DFT results

Within LDA, Pd_{Nb} in double perovskite Sr₂AlNbO₆ (substituted fraction x = 1/4) is found to have a theoretical maximum gap around the Fermi energy of 1.821 eV and a theoretical energy of the lowest unoccupied state relative to the highest occupied state of 0.000 eV. Within PBEsol, a (110) thin film of CoV (thickness ~10 Å, Ru replacing the outermost Co atoms) is found to have a DOS near EF (about ±0.2 eV) of 1.117 states/eV per atom, a spin polarization around the Fermi energy of 36.60 % and a largest local magnetic moment (spin contribution) of 1.214 μ_B. Within PBEsol, Cd_{Al} (next to 2 Co, 2 Ni and 4 Pt) in monoclinic CoPt₃Ni₂Al₆ in C2/m, #12 (substituted fraction x = 1/12) (remark: not the ground state) is found to have a substitutional energy of 1.50 eV. Within r²SCAN, orthorhombic AuBiOS in Cmme, #67 is found to have a DOS near EF (about ±0.4 eV) of 0.043 states/eV per atom. Ga_{Al} in hexagonal CsAlF₄ (substituted fraction x = 1/6) was studied in PBEsol, where its theoretical maximum gap around the Fermi energy equals 6.687 eV and its theoretical energy of the lowest unoccupied state relative to the highest occupied state equals 6.687 eV. Within PBEsol, neutral Pt_{Pd} in orthorhombic FePtPd₂Ni₄ in Pmmm, #47 (pure-element reservoirs, 32-atom supercell) is found to have a formation enthalpy of -0.36 eV. Hf_{Zr} in cubic MgZrAuAg in F4̄3m, #216 (substituted fraction x = 1/8) was studied in r²SCAN, where its DOS near EF (about ±0.4 eV) equals 0.455 states/eV per atom. Zr_{Sc} (8-fold site) in hexagonal Sc₅Te₃ in P6₃/mcm, #193 (dopant: Zr, 5%) was studied in r²SCAN, where its DOS near EF (about ±0.4 eV) equals 0.795 states/eV per atom. orthorhombic Ba₂Sr₃Ca in Amm2, #38 was studied in HSE06, where its S-wave velocity of the polycrystalline material equals 1.385 km s⁻¹ and its Debye temperature derived from elastic moduli equals 118.3 K. Mg15Sb in P-6m2 was studied in HISS, where its DOS near EF (about ±0.4 eV) equals 0.326 states/eV per atom. tetragonal Cu₂SiSe₄(101) surface in I4̄2m, #121 (4.7 Å thick film) was studied in PBEsol, where its work function Φ equals 5.63 eV. Within PBEsol, trigonal Ti₆Ta₂Mo(112̄0) surface in P3̄, #147 (3.9 Å thick film) is found to have a DOS near EF (about ±0.2 eV) of 1.303 states/eV per atom. Within r²SCAN, orthorhombic TaPt in Pmma, #51 is found to have a DOS near EF (about ±0.4 eV) of 0.501 states/eV per atom. tetragonal Sc₂MnPd₉ in P4/mmm, #123 was studied in HSE06, where its DOS near EF (about ±0.4 eV) equals 0.512 states/eV per atom, its spin polarization around the Fermi energy equals -10.31 % and its largest local magnetic moment (spin contribution) equals 4.518 μ_B. Within PBEsol, a neutral Ti vacancy (site 2 of 2) in Ti3CrN4 in R-3m (32-atom cell) is found to have an average outward movement of the atoms coordinating the defect site of 0.064 Å and a max. displacement of host atoms of 0.102 Å. cubic MgHfNiZn(110) surface in F4̄3m, #216 (11.1 Å thick film) was studied in vdW-DF-cx (remark: doubtful: it includes the strain energy of another functional's geometry), where its surface energy equals 1.97 J/m^2.